First-principles data

According to r2SCAN shifted to the HSE06 gap, HfMnLi2S4 [P2/m] has a theoretical absorption onset relative to the band gap of 0.97 eV, a direct optical absorption onset E_onset at 10 μm⁻¹ of 2.73 eV, a direct-transition absorption coefficient α(589 nm) of 0.18 per μm and a η_max of an ideal 0.5 μm thick solar cell (direct transitions only) of 11.0 %.